r2SCAN with HSE06's shift predicts that melt-quenched amorphous La0.6Al0.4O1.5 (remark: a learned potential made the glass) has a theoretical band gap energy by the Tauc method of 5.35 eV and a refractive index (633 nm) of 1.935.

r2SCAN with HSE06's shift predicts that melt-quenched amorphous Ge43Se43Sn14 (remark: a learned potential made the glass; this method failed a lab check: Tauc gap, between like materials) has a theoretical band gap energy by the Tauc method of 0.594 eV.

r2SCAN with HSE06's shift gives melt-quenched amorphous Nb0.73Al0.21Ti0.06O2.26 (remark: a learned potential made the glass) a theoretical band gap energy by the Tauc method of 4.22 eV and a refractive index (633 nm) of 2.098.

r2SCAN with HSE06's shift gives melt-quenched amorphous Hf0.85Ta0.09Si0.06O2.045 (remark: a learned potential made the glass) a theoretical band gap energy by the Tauc method of 5.21 eV and a refractive index (633 nm) of 2.073.

r2SCAN with HSE06's shift gives melt-quenched amorphous HfScOxNy (Hf:Sc = 59:41, O:N = 90:10) (remark: a learned potential made the glass) a theoretical band gap energy by the Tauc method of 4.34 eV and a refractive index (633 nm) of 2.202.

r2SCAN with HSE06's shift predicts that melt-quenched amorphous As31Ga18Se51 (remark: a learned potential made the glass; this method failed a lab check: Tauc gap, between like materials) has a theoretical band gap energy by the Tauc method of 1.46 eV.

r2SCAN with HSE06's shift predicts that melt-quenched amorphous In0.3Sn0.26Mg0.24W0.2O1.81 (remark: a learned potential made the glass) has a theoretical band gap energy by the Tauc method of 3.65 eV and a refractive index (633 nm) of 1.989.

r2SCAN with HSE06's shift gives melt-quenched amorphous Al0.72B0.17Si0.11O1.555 (remark: a learned potential made the glass) a theoretical band gap energy by the Tauc method of 5.96 eV and a refractive index (633 nm) of 1.622.

r2SCAN with HSE06's shift gives melt-quenched amorphous In0.59Sn0.22W0.19O1.895 (remark: a learned potential made the glass) a theoretical band gap energy by the Tauc method of 3.26 eV and a refractive index (633 nm) of 2.132.

r2SCAN with HSE06's shift gives amorphous Si56Al44 oxynitride with 17% N (remark: a learned potential made the glass) a theoretical band gap energy by the Tauc method of 5.63 eV and a refractive index (633 nm) of 1.641.

r2SCAN with HSE06's shift predicts that melt-quenched amorphous Zr0.52Al0.37Sc0.11O1.76 (remark: a learned potential made the glass) has a theoretical band gap energy by the Tauc method of 5.29 eV and a refractive index (633 nm) of 2.015.

r2SCAN with HSE06's shift gives melt-quenched amorphous ZrHfLaOxNy (Zr:Hf:La = 42:31:27, O:N = 60:40) (remark: a learned potential made the glass) a theoretical band gap energy by the Tauc method of 3.30 eV and a refractive index (633 nm) of 2.400.

r2SCAN with HSE06's shift gives melt-quenched amorphous Si0.77B0.23O1.885 (remark: a learned potential made the glass) a theoretical band gap energy by the Tauc method of 8.39 eV and a refractive index (633 nm) of 1.465.

r2SCAN with HSE06's shift gives melt-quenched amorphous Ge30Se32Si38 (remark: a learned potential made the glass; this method failed a lab check: Tauc gap, between like materials) a theoretical band gap energy by the Tauc method of 1.00 eV.

r2SCAN with HSE06's shift predicts that melt-quenched amorphous Al0.37Hf0.35La0.28O1.675 (remark: a learned potential made the glass) has a theoretical band gap energy by the Tauc method of 5.82 eV and a refractive index (633 nm) of 1.935.

r2SCAN with HSE06's shift gives melt-quenched amorphous Ta0.4Zr0.3Hf0.18Ti0.12O2.2 (remark: a learned potential made the glass) a theoretical band gap energy by the Tauc method of 4.58 eV and a refractive index (633 nm) of 2.160.

r2SCAN with HSE06's shift predicts that melt-quenched amorphous Ta0.92Si0.08O2.46 (remark: a learned potential made the glass) has a theoretical band gap energy by the Tauc method of 4.75 eV and a refractive index (633 nm) of 2.048.

r2SCAN with HSE06's shift gives melt-quenched amorphous Hf0.53Si0.27Ba0.2O1.8 (remark: a learned potential made the glass) a theoretical band gap energy by the Tauc method of 5.70 eV and a refractive index (633 nm) of 1.842.

r2SCAN with HSE06's shift predicts that melt-quenched amorphous As28Ge37Sb5Se30 (remark: a learned potential made the glass; this method failed a lab check: Tauc gap, between like materials) has a theoretical band gap energy by the Tauc method of 0.584 eV.

r2SCAN with HSE06's shift predicts that melt-quenched amorphous Al0.57Mg0.33Lu0.1O1.335 (remark: a learned potential made the glass) has a theoretical band gap energy by the Tauc method of 5.12 eV and a refractive index (633 nm) of 1.710.

r2SCAN with HSE06's shift gives amorphous In54Zr26W20 oxide (remark: a learned potential made the glass) a theoretical band gap energy by the Tauc method of 3.87 eV and a refractive index (633 nm) of 2.109.

r2SCAN with HSE06's shift gives melt-quenched amorphous Ti0.78Zr0.16Nb0.06O2.03 (remark: a learned potential made the glass) a theoretical band gap energy by the Tauc method of 4.01 eV and a refractive index (633 nm) of 2.401.

r2SCAN with HSE06's shift predicts that amorphous Si77Ca9B8Zr6 oxynitride with 77% N (remark: a learned potential made the glass) has a theoretical band gap energy by the Tauc method of 3.90 eV and a refractive index (633 nm) of 1.979.

r2SCAN with HSE06's shift gives melt-quenched amorphous Sn0.61In0.39O1.805 (remark: a learned potential made the glass) a theoretical band gap energy by the Tauc method of 2.07 eV and a refractive index (633 nm) of 2.118.

r2SCAN with HSE06's shift gives melt-quenched amorphous Zr0.66Sc0.22Al0.06Nb0.06O1.89 (remark: a learned potential made the glass) a theoretical band gap energy by the Tauc method of 4.77 eV and a refractive index (633 nm) of 2.167.

r2SCAN with HSE06's shift predicts that amorphous Hf50Mg45Nb5 oxide (remark: a learned potential made the glass) has a theoretical band gap energy by the Tauc method of 4.79 eV and a refractive index (633 nm) of 1.960.

r2SCAN with HSE06's shift gives melt-quenched amorphous Ge31Sb27Te42 (remark: a learned potential made the glass; this method failed a lab check: Tauc gap, between like materials) a theoretical band gap energy by the Tauc method of 0.380 eV.

r2SCAN with HSE06's shift gives melt-quenched amorphous Si0.39Ca0.34Al0.27O1.525 (remark: a learned potential made the glass) a theoretical band gap energy by the Tauc method of 6.24 eV and a refractive index (633 nm) of 1.630.

r2SCAN with HSE06's shift gives glassy hafnium zirconium bismuth oxide (Zr/(Hf+Zr+Bi) = 0.35, Bi/(Hf+Zr+Bi) = 0.11) (remark: a learned potential made the glass) a theoretical band gap energy by the Tauc method of 4.56 eV and a refractive index (633 nm) of 2.191.

r2SCAN with HSE06's shift predicts that amorphous Si65B20Mg15 oxide (remark: a learned potential made the glass) has a theoretical band gap energy by the Tauc method of 7.09 eV and a refractive index (633 nm) of 1.488.

r2SCAN with HSE06's shift gives melt-quenched amorphous Ge5Se64Si21Te10 (remark: a learned potential made the glass; this method failed a lab check: Tauc gap, between like materials) a theoretical band gap energy by the Tauc method of 1.64 eV.

r2SCAN with HSE06's shift predicts that amorphous As23Ge18Se59 (remark: a learned potential made the glass; this method failed a lab check: Tauc gap, between like materials) has a theoretical band gap energy by the Tauc method of 1.54 eV.